TiTa2NbCo8 (#160) | RPBE (remark: doubtful: it includes the strain energy of another functional's geometry) | ΔE_f -0.15 eV per atom
Cd2HgS2Se (P3m1), +0.8% biaxial strain in the (0001) plane | PBE+D3(BJ) (remark: without LO-TO splitting) | maximum zone-center phonon frequency (no LO-TO splitting) 284 cm^-1
SbGa2AlN4 (P3m1) | PET-OMAD-S (machine-learned potential) | ΔE_f -0.42 eV per atom
CsPbIF2 (P4/mmm) | AM05 | lowest zone-center optical phonon frequency (negative if imaginary) -79.36 cm^-1
MgHgZnTe3 (#156) | WC | electronic DOS in a window of about ±0.2 eV centered on the Fermi energy 0.499 states/eV per atom
CuSe (Cmcm) | r²SCAN | electronic DOS in a window of about ±0.4 eV centered on the Fermi energy 0.347 states/eV per atom
CuIn2 (#225), in the unit cell of AuIn2 | r²SCAN | lowest zone-center optical phonon frequency (negative if imaginary) 93.06 cm^-1
Ti2HF (#115) | MACE-MPA-0 (machine-learned potential) (remark: doubtful: it relaxed to a cell whose proportions differ from the given one's by over 8%) | bulk modulus B_0 131 GPa